Computed values

- clean (110) surface of molybdenum in comparison with amorphous SiO2 bearing 4.1 OH per square nanometer, initial uptake of tetrakis(dimethylamido)molybdenum with no inhibitor, 10 Pa precursor partial pressure: transition-state theory on rev-vdW-DF2//r²SCAN+rVV10 (no better than guessing on published processes) (remark: this method missed its lab check on sticking probabilities; first steps on ideal surfaces, not a film's selectivity; one patch of a glass that a learned potential made; the slab has a lower form; this approach missed its lab check on selectivity; uptake on Mo(110) may be too high; uptake on SiO2 may be too high) log10 of the ratio of the uptake rate on Mo(110) to that on SiO2 at 150 °C 0.0, log10 of the ratio of the uptake rate on Mo(110) to that on SiO2 at 250 °C 0.0, log10 of the ratio of the uptake rate on Mo(110) to that on SiO2 at 350 °C 0.0